Zr$_6$NbN$_8$ (No. 8) by r²SCAN => total magnetic moment per atom 0.00 μB per atom
VWO$_4$ (No. 12) by r²SCAN => total magnetic moment per atom 0.33 μB per atom
Mn$_4$B$_6$O$_{13}$ (No. 217) by r2SCAN+U => total magnetic moment per atom 0.00 μB per atom
Pt$_3$Te$_4$ (No. 160) by r2SCAN+rVV10 => total magnetic moment per atom 0.00 μB per atom